formula  symmetry  case  method  remark  result
amorphous InGaZnO4  -  O atom (neighbours Ga at 1.86 Å (which has 4 O), Ga at 1.88 Å (4 O), Zn at 2.00 Å (3 O); 3.09 Å from the defect) at an O vacancy holding one H (charge 0; as H on metal; the missing O was bonded to 1 Ga and 2 Zn; nearest metals Zn at 1.8 Å, Ga at 1.9 Å, Zn at 2.0 Å, Zn at 2.7 Å and Zn at 3.3 Å)  HSE06 on r²SCAN geometries  a learned potential made the glass; it may ionize in a larger cell; this form is never the stable one in HSE06  l = 0 component of the spin population in the atom's PAW augmentation sphere 0.004 electrons; l = 1 projected spin population in the atom's PAW augmentation sphere 0.037 electrons
Os  P6_3/mmc, hexagonal  Au_Os at the (0001) I2 stacking fault  RPBE on r²SCAN geometries  not checked against measurements; the reference site may not be converged  E_seg at the site nearest the fault plane, negative for binding -0.753 eV
ZrC  Fm-3m  Nb migration by the vacancy mechanism, on Zr's site, paired with a vacancy of Zr  PBEsol on r²SCAN geometries  the same calculation in r2SCAN missed its lab check; a lower path may be missing; may be too low, as another hop didn't converge  activation energy of diffusion at a fixed vacancy concentration 4.76 eV
(101) surface of α-cristobalite SiO2 with a single-silanol density of 4.9 nm⁻²  -  O atom (in C6H16HfN2O; bonded to Hf; accepting 2 H bonds from O) of the adsorbed product of the step O-Hf(NEtMe)3* + O → O-HfO(NEtMe)2* + NEtMe (earlier: Hf(NEtMe)4 binds at O-H and loses NEtMe as HNEtMe), adsorbed at an areal density of 0.61/nm²  r²SCAN on r²SCAN+rVV10 geometries  the product may have lower forms  ground-state q_Bader(O) -1.22 e; net Bader charge of the core-ionized oxygen atom, core-hole charge included -0.72 e; change in adsorbate Bader electron population from the ground state to the core-hole state (overestimates electron transfer) 0.23
cubic Y2O3  Ia-3, cubic  defect pair of N replacing O and Hf replacing Y, S = 1/2 center of charge -1 and roughly C1 symmetry, on the Y site coordinated by 6 O at 2.28 Å on average  DD-PBE0 on HSE06 geometries  -  net unpaired spin on all hafnium atoms combined 0.00 electrons; net unpaired spin on all nitrogen atoms combined 0.00 electrons; net unpaired spin on all oxygen atoms combined 0.39 electrons; net unpaired spin on all yttrium atoms combined 0.60 electrons
the aqueous cleavage of the Si-O bond of Si(OH)-O at a bridgehead of the cage Si(OSiH2O)3SiH (a cluster model of SiO2) by water (helped by H3PO4)  -  3 further explicit waters, etchant at 1 mol/L, associative path  ωB97M-V/SMD//B3LYP-D4  this method missed its lab check  Gibbs free energy of activation ΔG‡ at 25 °C for the greatest climb from the reactants or any previously reached minimum 88.2 kJ mol⁻¹; per-bond log10 TST rate (rate in s⁻¹) for 1 M etchant at T = 25 °C -2.7; log_10 of the second-order transition-state theory rate constant per bond in M⁻¹ s⁻¹ (25 °C, dilute limit) -2.7
wurtzite-type GaN with chromium substituted on 4.17% of the cation sites  -  cell and ions relaxed to zero stress, single Ga46Cr2N48 SQS cell  r²SCAN+rVV10  not checked against measurements; the gap is narrow, which makes responses unsure  piezoelectrically stiffened longitudinal sound velocity along the c axis 8.05 km/s
hydroxylated wurtzite ZnO(0001), with 5.6 bridging OH per nm²  -  reaction O-H* + O-Zn(OH)* → (O)2Zn* + H2O (condensation; following O-H* + ZnMe2 → O-ZnMe* + CH4 and then O-ZnMe* + H2O → O-Zn(OH)* + CH4; the grafted Zn is bonded to one O and one OH of the surface), 1.08 nm² cell  rev-vdW-DF2//r²SCAN+rVV10  not checked against measurements; may be largely strain; the polar slab has an unscreened field  activation energy 1.02 eV; reverse barrier height with respect to the products in their adsorbed state -0.02 eV; max(Ej − Ei) over all states i and later states j of the reaction path, including the desorbed state 1.89 eV